First-principles data

crystal  symmetry  system  functional  remark  result
gas-phase reaction HfCpCl3 + Si(OH)(NH2)3 → Hf(OSi(NH2)3)CpCl2 + HCl  -  second reactant: a molecular model of a silanol on nitride; surface modeled: silicon nitride  ωB97X-D3(BJ)  -  distance between the newly bonded Hf and O atoms in the first product 1.92 angstrom; Mayer bond index for the Hf-O bond formed in the first product 1.09; Hirshfeld stockholder charge on the first product's hafnium atom 0.64 e; H-Cl distance (new bond, second product) 1.28 angstrom; MBO of the newly formed H–Cl bond in product 2 0.99
H-passivated Ge(110)  -  reaction GeCl2(g) + H* → GeHCl2* (insertion in a surface bond) at a surface Ge atom, periodic surface cell, 1.36 nm²  transition-state theory on HSE06-D3(BJ)//r2SCAN+rVV10  not checked against measurements  common logarithm of the barrier-crossing frequency per free site, in s⁻¹, from the gas at 1 Torr and 300 °C -3.3; common logarithm of the barrier-crossing frequency per free site, in s⁻¹, from the gas at 1 Torr and 400 °C -2.6; common logarithm of the barrier-crossing frequency per free site, in s⁻¹, from the gas at 1 Torr and 500 °C -2.1; log₁₀ of the first-order rate constant for reaction from the adsorbed state, in s⁻¹, at 300 °C 1.9; log₁₀ of the first-order rate constant for reaction from the adsorbed state, in s⁻¹, at 400 °C 3.5; log₁₀ of the first-order rate constant for reaction from the adsorbed state, in s⁻¹, at 500 °C 4.7
amorphous InGaZnO4 cooled from the melt at 3 K/ps  -  O atom (bonded to 1 Ga and 2 Zn; 3.98 Å from the defect) at an O vacancy holding one H (charge +1; as H on metal; the missing O was bonded to 2 In and 1 Ga; nearest metals Ga at 1.8 Å, In at 2.0 Å, In at 2.4 Å, Zn at 3.2 Å and Zn at 3.3 Å)  LAK on r2SCAN geometries  such values missed their lab check; a learned potential made the glass  ¹⁷O C_Q 4.93 MHz
dehydrated amorphous SiO2 with strained, exposed Si sites and 1.4 free OH/nm²  -  C atom (bonded to 2 H and 2 C; C-C 1.51 to 1.53 Å) of intact adsorbed BuOH, coverage 0.69 × 10¹⁴ cm⁻²  HSE06 ΔSCF on r2SCAN+rVV10 geometries  its lab check passed, but had no case like this; one small patch, and a learned potential made the glass; the surface is metastable, as it has a lower form  BE(C 1s) relative to E_vac of the surface prior to adsorption (single-line experimental calibration) 291.52 eV
the second transition state in the aqueous cleavage of the Ge-O bond of GeH2(SiH3)-OH (a cluster model of SiGe) by H2O2 (keeping its O-O bond)  -  3 further explicit waters, etchant at 1 mol/L, associative path; at this point: Ge-O breaks and 2 H transfers  B3LYP-D4/C-PCM  -  d(Ge–O) for the bond to the leaving group 2.019 angstrom; magnitude of the imaginary vibrational frequency 200 cm⁻¹
H-passivated Si(110)  -  reaction H* + H* → H2(g) (recombinative desorption) at two top atoms that surface each other across a trough (Si-H and Si-H), periodic surface cell, 1.25 nm²  HSE06-D3(BJ)//r2SCAN+rVV10  r2SCAN+rVV10 missed its lab check on barriers  activation barrier 2.35 eV; reverse barrier from the adsorbed products 0.08 eV
zinc blende GeSi  F-43m  W atom occupying a Si lattice site, 1×10²⁰ neutral defects per cm³, each with 2 unpaired electrons, host modeled as ordered  PBEsol (partly with r2SCAN force constants) + T-matrix and Boltzmann transport  the same calculation in r2SCAN missed its lab check; leaves out scattering by the defect's spin or reorientation; from a small supercell, whose images affect the defect strongly; the real, disordered material conducts heat much less well  lattice thermal conductivity κL at 300 K in the mass-only approximation for defect scattering 41.0 W/(m K); κ_lat at 300 K with the defect modeled as a pure force-constant perturbation 50.7 W/(m K)
N/Ru(0001) with 7.9 N atoms nm⁻² adsorbed on the originally clean surface  -  0.76 nm^2 surface supercell  r2SCAN+rVV10  from a provisional projection  back-bond strength as mean ICOHP before modification, Ru–Ru bonds that stay intact at surface Ru bonding to 1 added N -1.57 eV; average back-bond ICOHP to Ru after surface modification (unbroken bonds, surface Ru with 1 added N) -1.40 eV
amorphous In-Ga-O with In:Ga = 1:1  -  Ga atom (bonded to 4 O; to 5 O without the defect; 3.62 Å from the defect) at an O vacancy holding two H (charge +2; as one H on metal and a hydroxyl; the missing O was bonded to 1 In and 2 Ga; nearest metals Ga at 1.8 Å, Ga at 1.9 Å, In at 2.4 Å, Ga at 3.4 Å and In at 3.8 Å)  r2SCAN  not checked against measurements; a learned potential made the glass; without the cell's charged background, about 0.2 eV higher per unit of positive charge; with the core hole its sign may differ  initial-state contribution to the Ga 1s binding energy shift from the average over Ga atoms in the defect-free film 0.22 eV; initial-state Ga 1s core-level shift (CLS) from the same atom's binding energy in the pristine structure 0.40 eV
S/Ni(111) with 4.8 S atoms nm⁻² adsorbed on the originally clean surface  -  reaction H2S(g) → S(surface) + H2(g), 0.62 nm^2 surface supercell  rev-vdW-DF2//r2SCAN+rVV10  r2SCAN+rVV10 missed its lab check; its electronic state is in doubt  average ΔE of reaction over the coverage range from zero to the present coverage -2.03 eV
S at the Rh(111)/TaN(0001) coincidence interface with Ta-terminated WC-type TaN  -  solute coverage 1 atom per 1.00 nm², 16:13 coincidence cell, 13.9° rotation, TaN strained 1.5% and 1.5%  RPBE  the same calculation in r2SCAN missed its lab check; an idealized interface, with no sites tried inside the TaN; the conductor would break within itself first  Rice-Wang change in work of separation per solute atom, solute on the Rh fracture surface (negative if embrittling) -2.75 eV
atomic N adsorbed on Ir(111) precovered with 7.8 CH per nm²  -  1.03 nm² cell  rev-vdW-DF2  -  minimum adsorbate–surface N–Ir distance 1.94 angstrom
an isolated pair of neutral Na and Y atoms  -  lowest electronic state found, classical scattering by the repulsive part of the potential, by centre-of-mass energy  scalar-relativistic CCSD(T)  not checked against measurements  MTCS at 100 eV 3.48 Å²; MTCS at 300 eV 1.90 Å²; MTCS at 1000 eV 0.942 Å²; MTCS at 3000 eV 0.429 Å²
appearance of F⁺ from gaseous MoF5(NCO) under electron impact (co-products: MoF4(NCO) + 2 e⁻)  -  -  B2GP-PLYP-D3(BJ)//ωB97X-D3(BJ)  not checked against measurements  thermochemical threshold Eth(0 K) 21.06 eV
bare amorphous HfO2  -  etch step *HfF3 + HF(g) → *HfF3-F + H (on 1 O) (HF splitting its H-F bond; once the site has reacted with 3 HF), 1.19 nm² cell  ωB97M-V//r2SCAN+rVV10  not checked against measurements; a higher saddle may lie on the way; a lower path may exist; one patch of a glass that a learned potential made; other bonds change too; the product isn't quite the equation's  energy barrier for the back reaction 0.75 eV
CHNH2/TiN(100) with mixed N/Ti termination  -  -  rev-vdW-DF2  -  net charge of the adsorbed species by Bader analysis -0.12 e; work function shift on adsorption at 1 adsorbate per 1.07 nm² -0.33 eV; upper end of the adsorbate's harmonic vibrational spectrum 3422 cm⁻¹